r²SCAN+rVV10 run on α-cristobalite SiO2(101) with 4.9 single silanols per nm², loss peak (mostly the O-H stretch of OH bonded to B) in the infrared difference spectrum (after less before, reacting groups only, field normal to the surface, 20 cm-1 line width) of the step B-O-H* + Hf(NMe2)4 → B-O-Hf(NMe2)3* + HNMe2 (earlier: BCl3 binds at O-H and loses Cl as HCl, then H2O replaces the grafted group's Cl with OH, releasing HCl (twice)), 1.6 nm² cell (remark: not checked against measurements; the product may have lower forms) finished: infrared intensity lost (per cell, as that of one line of the same height) = 25 km/mol